Computed values

## amorphous InGaZnO4 cooled from the melt at 3 K/ps, O atom (neighbours Ga at 1.96 Å (which has 5 O), Zn at 2.04 Å (4 O), Zn at 2.10 Å (5 O), In at 2.17 Å (6 O); 2.57 Å from the defect) at interstitial H (charge 0; as H on metal; nearest metals Zn at 1.7 Å, Zn at 1.8 Å, Ga at 2.9 Å, Zn at 3.4 Å and Zn at 3.5 Å)
HSE06 on r2SCAN geometries results
remark: a learned potential made the glass; this form is never the stable one in HSE06
A_iso(¹⁷O): -10.7 MHz
¹⁷O HFC tensor principal value of least magnitude: -1.0 MHz
¹⁷O hyperfine principal value (intermediate in magnitude): -1.2 MHz
¹⁷O hyperfine principal value (largest in magnitude): -30.0 MHz